First-principles data

PBE+D3(BJ) gives Ga1 In3 Se2 Te2 in Cm a volume per atom of 31 Å³ per atom.
SevenNet-0 (machine-learned potential) predicts that Al4Ni3Ag in R-3m has a modulus of rigidity (Hill average) of 37.41 GPa, a VRH Young's modulus of 102.6 GPa, a single-crystal elastic constant C11 of 157.9 GPa, a single-crystal elastic constant C12 of 103.0 GPa, a single-crystal elastic constant C13 of 102.6 GPa and a single-crystal elastic constant C33 of 308.8 GPa.
PBE gives Al4 As1 P1 Sb2 in R3m a volume per atom of 26 Å³ per atom.
PET-OMat-S (machine-learned potential) predicts that a neutral S vacancy (site 2 of 4) in Mo3ReS8 in Pmm2 (24-atom cell, from the pure elements) (remark: doubtful: it includes the strain energy of another functional's geometry) has an energy of formation of 1.2 eV.
r2SCAN gives S on the F site in LiF (lithium fluoride) (1 in 27) a total magnetic moment per cell of 1 μB and a largest atomic spin magnetic moment of 0.478 μB.
PBEsol gives Ge1 Se1 Sn1 Te1 in R3m a lowest Γ-point phonon frequency excluding acoustic modes (imaginary reported as negative) of 68.60 cm^-1.
PBE predicts that a neutral Ta-site vacancy (6-fold site) in Ta2NbN3 (tantalum niobium nitride) in P-6 (36-atom cell) has a density of electronic states g(E) within roughly 0.4 eV on either side of the Fermi level of 0.198 states/eV per atom.
r2SCAN predicts that the (100) surface of YSc5N6 in C2/m (9.6 Å film) has a valence band maximum below the vacuum level of 3.4 eV.
PET-OMat-S (machine-learned potential) gives the Co-Ni-Pt-Cu compound Co4Ni2PtCu5 in Pmm2 a modulus of rigidity (Hill average) of 61.84 GPa, a VRH Young's modulus of 166.2 GPa, a highest Γ-point phonon frequency of the simulation cell of 271.0 cm^-1, a ΔH_mix relative to Co4Ni3Cu5 (Pmm2) and Co4Pt3Cu5 (Pmm2) of -2.946 meV/atom, a Voigt-Reuss-Hill Poisson ratio ν_VRH of 0.344 and a polycrystalline P-wave velocity of 5.043 km s⁻¹.
PET-OMat-S (machine-learned potential) predicts that Ni3In2Sb2 (nickel indium antimonide) in C2/m has a lowest Γ-point phonon frequency excluding acoustic modes (imaginary reported as negative) of 84.70 cm^-1.
HSEsol gives Ge1 O4 Ti1 in Cmmm a computed E_g^dir of 2.755 eV.
r2SCAN predicts that Sb substituting for Ge in SnGeSiN4 in Imma (1 in 4) (remark: doubtful) has a substitution energy of 2.8 eV.
PBE gives the (11-20) surface of Be3CdS2Te2 in R3m (9.8 Å film) a valence band maximum below the vacuum level of 5.3 eV.
WC predicts that Cl1 I1 K2 in R-3m has a computed E_g^dir of 3.923 eV.
HSE06@PBE predicts that the (100) surface of C1 O4 Sn1 in I-4 (4.8 Å film) has an E_vac − E_CBM of 5.5 eV.
LDA gives the (11-20) surface of WMoN2 (tungsten molybdenum nitride) in P3m1 (4.3 Å film) a mean distance to the closest neighbouring atom of 1.937 Å, a film thickness t from the outermost nuclear positions of 3.136 Å and a shortest interatomic distance d_min of 1.899 Å.